We ran PET-OMAD-S+D3(BJ) (machine-learned potential) on InGa<sub>2</sub>P<sub>2</sub>As (#1) and found that its polycrystalline longitudinal sound velocity is 4.975 km/s, its transverse sound velocity v<sub>t</sub> of the polycrystalline aggregate is 2.699 km/s and its elastic Debye temperature θ<sub>D</sub> is 320.2 K.

When Nb<sub>3</sub>Mo<sub>5</sub> (#229) is calculated with PET-OMAD-S (machine-learned potential), the polycrystalline longitudinal sound velocity is 5.627 km/s, the transverse sound velocity v<sub>t</sub> of the polycrystalline aggregate is 2.675 km/s and the elastic Debye temperature θ<sub>D</sub> is 355.2 K.

When Hf<sub>2</sub>CuPd (#225) is calculated with PET-OMat-S (machine-learned potential), the polycrystalline longitudinal sound velocity is 3.708 km/s, the transverse sound velocity v<sub>t</sub> of the polycrystalline aggregate is 1.444 km/s and the elastic Debye temperature θ<sub>D</sub> is 186.8 K.

We ran GGA-PBEsol on Fr<sub>6</sub>O<sub>2</sub>IBr (#187) and found that its polycrystalline longitudinal sound velocity is 1.652 km/s, its transverse sound velocity v<sub>t</sub> of the polycrystalline aggregate is 0.834 km/s and its elastic Debye temperature θ<sub>D</sub> is 81.43 K.

We ran GGA-PBEsol on Ag4Sn (C2/m) and found that its polycrystalline longitudinal sound velocity is 3.683 km/s, its transverse sound velocity v<sub>t</sub> of the polycrystalline aggregate is 1.583 km/s and its elastic Debye temperature θ<sub>D</sub> is 203.8 K.

When Ti<sub>3</sub>Ta<sub>2</sub>NbMo<sub>3</sub>Al<sub>3</sub> (#35) is calculated with GGA-PBEsol, the polycrystalline longitudinal sound velocity is 5.719 km/s, the transverse sound velocity v<sub>t</sub> of the polycrystalline aggregate is 3.076 km/s and the elastic Debye temperature θ<sub>D</sub> is 405.4 K.

When InAl2Ga2PAs4 (Cm) is calculated with PET-OMAD-S (machine-learned potential), the polycrystalline longitudinal sound velocity is 4.939 km/s, the transverse sound velocity v<sub>t</sub> of the polycrystalline aggregate is 2.745 km/s and the elastic Debye temperature θ<sub>D</sub> is 318.8 K.

When NbPtGa (F-43m) is calculated with PET-OMAD-S (machine-learned potential), the polycrystalline longitudinal sound velocity is 4.793 km/s, the transverse sound velocity v<sub>t</sub> of the polycrystalline aggregate is 2.442 km/s and the elastic Debye temperature θ<sub>D</sub> is 310.7 K.

We ran LDA on Al<sub>4</sub>P<sub>3</sub>As (#38) and found that its polycrystalline longitudinal sound velocity is 7.301 km/s, its transverse sound velocity v<sub>t</sub> of the polycrystalline aggregate is 4.136 km/s and its elastic Debye temperature θ<sub>D</sub> is 499.8 K.

We ran PET-MAD-S 1.6 (machine-learned potential) on LiYRhBi (F-43m) and found that its polycrystalline longitudinal sound velocity is 3.801 km/s, its transverse sound velocity v<sub>t</sub> of the polycrystalline aggregate is 1.900 km/s and its elastic Debye temperature θ<sub>D</sub> is 237.0 K.

When B<sub>3</sub>NP<sub>2</sub> (#44) is calculated with GGA-PBEsol, the polycrystalline longitudinal sound velocity is 12.08 km/s, the transverse sound velocity v<sub>t</sub> of the polycrystalline aggregate is 7.757 km/s and the elastic Debye temperature θ<sub>D</sub> is 1197 K.

We ran MACE-MPA-0 (machine-learned potential) on K4AuCl3 (Pm-3m) and found that its polycrystalline longitudinal sound velocity is 3.227 km/s, its transverse sound velocity v<sub>t</sub> of the polycrystalline aggregate is 1.717 km/s and its elastic Debye temperature θ<sub>D</sub> is 175.6 K.

We ran GGA-PBEsol on SrCa<sub>3</sub>O<sub>8</sub> (#3) and found that its polycrystalline longitudinal sound velocity is 6.401 km/s, its transverse sound velocity v<sub>t</sub> of the polycrystalline aggregate is 3.430 km/s and its elastic Debye temperature θ<sub>D</sub> is 485.1 K.

We ran MACE-MPA-0+D3(BJ) (machine-learned potential) on NaAg<sub>3</sub>ZrTe<sub>4</sub> (#215) and found that its polycrystalline longitudinal sound velocity is 2.558 km/s, its transverse sound velocity v<sub>t</sub> of the polycrystalline aggregate is 0.953 km/s and its elastic Debye temperature θ<sub>D</sub> is 102.2 K.

We ran GGA-PBEsol on TaNbCo<sub>4</sub>B<sub>4</sub> (#65) and found that its polycrystalline longitudinal sound velocity is 7.637 km/s, its transverse sound velocity v<sub>t</sub> of the polycrystalline aggregate is 4.450 km/s and its elastic Debye temperature θ<sub>D</sub> is 695.8 K.

When Y<sub>2</sub>Cu<sub>2</sub>Zn (#71) is calculated with GGA-PBEsol, the polycrystalline longitudinal sound velocity is 4.232 km/s, the transverse sound velocity v<sub>t</sub> of the polycrystalline aggregate is 1.986 km/s and the elastic Debye temperature θ<sub>D</sub> is 249.7 K.